Computed values

Task: estimate the Boltzmann equation in the hybrid HSE06 result for Cr(BF4)F in C2/c.
Answer: mean relative phonon linewidth at room temperature (BTE, HSE06) 32.29 %

Task: estimate the Boltzmann equation in the hybrid HSE06 result for tetragonal sodium thiophosphate in P-42_1c (temperature: 300).
Answer: mean relative phonon linewidth at room temperature (BTE, HSE06) 13.06 %

Q: What does Boltzmann equation in the hybrid HSE06 give for Cs2ZrSe3 in Cmcm?
A: The mean relative phonon linewidth at room temperature (BTE, HSE06) is 13.32 %.

Task: estimate the Boltzmann equation in the hybrid HSE06+D3 result for bismuth antimonide in R3m (temperature: 300).
Answer: mean relative phonon linewidth at room temperature (BTE, HSE06) 0.91 % and relative weight of the Wigner coherence term in κ_lat at room temperature (BTE with the HSE06 hybrid functional) 0.53 %

Task: estimate the Boltzmann equation in the hybrid HSE06 result for CaV4O6 in C2/c (temperature: 300).
Answer: mean relative phonon linewidth at room temperature (BTE, HSE06) 1.51 % and relative weight of the Wigner coherence term in κ_lat at room temperature (BTE with the HSE06 hybrid functional) 6.43 %

Q: What does Boltzmann equation in the hybrid HSE06 give for Hg2SnSiAs4 in I-4 (temperature: 300)?
A: The mean relative phonon linewidth at room temperature (BTE, HSE06) is 2.32 % and the relative weight of the Wigner coherence term in κ_lat at room temperature (BTE with the HSE06 hybrid functional) is 4.62 %.

Q: What does Boltzmann equation in the hybrid HSE06 give for Ag2HgSnTe4 in I-42m (temperature: 300)?
A: The mean relative phonon linewidth at room temperature (BTE, HSE06) is 5.52 % and the relative weight of the Wigner coherence term in κ_lat at room temperature (BTE with the HSE06 hybrid functional) is 6.26 %.

Task: estimate the Boltzmann equation in the hybrid HSE06 result for CuMgP2O7 in P21/c (temperature: 300).
Answer: mean relative phonon linewidth at room temperature (BTE, HSE06) 2.10 % and relative weight of the Wigner coherence term in κ_lat at room temperature (BTE with the HSE06 hybrid functional) 18.28 %

Q: What does Boltzmann equation in the hybrid HSE06 give for Na8BeAl4Si7O24Cl2 in P-4?
A: The mean relative phonon linewidth at room temperature (BTE, HSE06) is 22.49 %.

Q: What does Boltzmann equation in the hybrid HSE06 give for CaVO2 in C2/m (temperature: 300)?
A: The mean relative phonon linewidth at room temperature (BTE, HSE06) is 1.04 % and the relative weight of the Wigner coherence term in κ_lat at room temperature (BTE with the HSE06 hybrid functional) is 2.34 %.

Q: What does Boltzmann equation in the hybrid HSE06 give for tetragonal barium peroxide (temperature: 300)?
A: The mean relative phonon linewidth at room temperature (BTE, HSE06) is 28.19 %.

Task: estimate the Boltzmann equation in the hybrid HSE06 result for TiVO3 in R-3 (temperature: 300).
Answer: mean relative phonon linewidth at room temperature (BTE, HSE06) 1.63 % and relative weight of the Wigner coherence term in κ_lat at room temperature (BTE with the HSE06 hybrid functional) 2.84 %

Q: What does Boltzmann equation in the hybrid HSE06 give for Mg2CoTa2O8 in C2/c (temperature: 300)?
A: The mean relative phonon linewidth at room temperature (BTE, HSE06) is 1.90 % and the relative weight of the Wigner coherence term in κ_lat at room temperature (BTE with the HSE06 hybrid functional) is 12.94 %.

Task: estimate the Boltzmann equation in the hybrid HSE06 result for delafossite CuFeO2 in R-3m (temperature: 300).
Answer: mean relative phonon linewidth at room temperature (BTE, HSE06) 1.88 % and relative weight of the Wigner coherence term in κ_lat at room temperature (BTE with the HSE06 hybrid functional) 0.74 %

Task: estimate the Boltzmann equation in the hybrid HSE06 result for BaNi2F6 in Pnma (temperature: 300, grain: 50).
Answer: mean relative phonon linewidth at room temperature (BTE, HSE06) 3.44 % and relative weight of the Wigner coherence term in κ_lat at room temperature (BTE with the HSE06 hybrid functional) 20.75 %

Q: What does Boltzmann equation in the hybrid HSE06 give for Li5Ni3Ti2O10 in P-1 (temperature: 300)?
A: The mean relative phonon linewidth at room temperature (BTE, HSE06) is 3.16 % and the relative weight of the Wigner coherence term in κ_lat at room temperature (BTE with the HSE06 hybrid functional) is 13.81 %.

Task: estimate the Boltzmann equation in the hybrid HSE06 result for Cu2MoO5 in C2/m (temperature: 300).
Answer: mean relative phonon linewidth at room temperature (BTE, HSE06) 6.30 %

Q: What does Boltzmann equation in the hybrid HSE06 give for Sm2Ti2O7 in Fd-3m (temperature: 300)?
A: The mean relative phonon linewidth at room temperature (BTE, HSE06) is 32.90 %.

Task: estimate the Boltzmann equation in the hybrid HSE06 result for anti-Ruddlesden–Popper Ca4As2O (temperature: 300).
Answer: mean relative phonon linewidth at room temperature (BTE, HSE06) 13.66 %

Task: estimate the Boltzmann equation in the hybrid HSE06+D3 result for Gd2ICl5 in Amm2 (temperature: 300).
Answer: mean relative phonon linewidth at room temperature (BTE, HSE06) 3.07 % and relative weight of the Wigner coherence term in κ_lat at room temperature (BTE with the HSE06 hybrid functional) 7.75 %

Q: What does Boltzmann equation in the hybrid HSE06 give for EuB2S4 in P2_1/c (temperature: 300)?
A: The mean relative phonon linewidth at room temperature (BTE, HSE06) is 1.70 % and the relative weight of the Wigner coherence term in κ_lat at room temperature (BTE with the HSE06 hybrid functional) is 12.00 %.

Q: What does Boltzmann equation in the hybrid HSE06 give for CaGaP in Cmcm (temperature: 300, grain: 20)?
A: The mean relative phonon linewidth at room temperature (BTE, HSE06) is 1.22 % and the relative weight of the Wigner coherence term in κ_lat at room temperature (BTE with the HSE06 hybrid functional) is 1.65 %.

Q: What does Boltzmann equation in the hybrid HSE06 give for AlVO3 in R-3 (temperature: 300)?
A: The mean relative phonon linewidth at room temperature (BTE, HSE06) is 0.97 % and the relative weight of the Wigner coherence term in κ_lat at room temperature (BTE with the HSE06 hybrid functional) is 2.20 %.

Q: What does Boltzmann equation in the hybrid HSE06 give for chalcopyrite cadmium tin arsenide (temperature: 300)?
A: The mean relative phonon linewidth at room temperature (BTE, HSE06) is 1.31 %.

Task: estimate the Boltzmann equation in the hybrid HSE06 result for RbAgPS3 in P-1 (temperature: 300).
Answer: mean relative phonon linewidth at room temperature (BTE, HSE06) 10.73 %

Q: What does Boltzmann equation in the hybrid HSE06 give for inverse trirutile Cr2WO6 in P42/mnm (temperature: 300)?
A: The mean relative phonon linewidth at room temperature (BTE, HSE06) is 0.97 % and the relative weight of the Wigner coherence term in κ_lat at room temperature (BTE with the HSE06 hybrid functional) is 1.64 %.

Task: estimate the Boltzmann equation in the hybrid HSE06 result for beta-nickel pyrophosphate.
Answer: mean relative phonon linewidth at room temperature (BTE, HSE06) 18.42 %

Task: estimate the Boltzmann equation in the hybrid HSE06 result for NiTiTeO6 in P4_2nm (temperature: 300, grain: 50).
Answer: mean relative phonon linewidth at room temperature (BTE, HSE06) 1.30 % and relative weight of the Wigner coherence term in κ_lat at room temperature (BTE with the HSE06 hybrid functional) 2.77 %

Q: What does Boltzmann equation in the hybrid HSE06 give for spinel cobalt manganite (temperature: 300)?
A: The mean relative phonon linewidth at room temperature (BTE, HSE06) is 1.42 % and the relative weight of the Wigner coherence term in κ_lat at room temperature (BTE with the HSE06 hybrid functional) is 2.82 %.

Q: What does Boltzmann equation in the hybrid HSE06 give for ilmenite-type sodium manganese trichloride (temperature: 300)?
A: The mean relative phonon linewidth at room temperature (BTE, HSE06) is 6.70 % and the relative weight of the Wigner coherence term in κ_lat at room temperature (BTE with the HSE06 hybrid functional) is 27.00 %.

Task: estimate the Boltzmann equation in the hybrid HSE06 result for Y2SnSe in R-3m (temperature: 300).
Answer: mean relative phonon linewidth at room temperature (BTE, HSE06) 0.93 % and relative weight of the Wigner coherence term in κ_lat at room temperature (BTE with the HSE06 hybrid functional) 2.16 %

Q: What does Boltzmann equation in the hybrid HSE06 give for spinel CoCr2O4 in Fd-3m (temperature: 300)?
A: The mean relative phonon linewidth at room temperature (BTE, HSE06) is 0.45 % and the relative weight of the Wigner coherence term in κ_lat at room temperature (BTE with the HSE06 hybrid functional) is 1.11 %.